DFT results

Q: What does TM give for As2 Pd2 Sr1 (Fmmm)?
A: The density of states within about 0.4 eV of the Fermi energy is 0.419 states/eV per atom.

Q: What does DFT (r2SCAN) give for Cu1 Gd1 O2 (P6$_3$/mmc) (-2% equibiaxial strain in (0001))?
A: The mean atomic volume is 15.6 Å³/atom.